Calculated properties

## Ag3VTe4 in P-43m
LDA results
calculated largest energy gap near the Fermi level: 0.379 eV
calculated energy separation between the highest filled and lowest empty states: 0.379 eV

## ordered Ba1.5Ca0.5Ag2SeTeF2 in I4mm
HSE06 results
mass density: 6.184 g cm⁻³
average nearest-neighbor distance ⟨dNN⟩: 2.635 angstrom
a-axis lattice constant: 6.204 angstrom
cell length c: 19.15 angstrom
average distance between Ba and its 4 nearest neighbours: 2.688 angstrom
average distance between Ca and its 4 nearest neighbours: 2.333 angstrom

## ordered Cd0.75Zn0.25Se in P-43m, neutral Zn interstitial (Zn_i), 32-atom cell, chemical potentials of the pure elements
vdW-DF-cx results
remark: doubtful: it includes the strain energy of another functional's geometry
formation enthalpy: 1.63 eV

## NiPd3, (0001) slab, approximately 9 Å thick, with Pt on the outermost Pd sites
LDA results
magnetic moment per atom: 0.46 μB per atom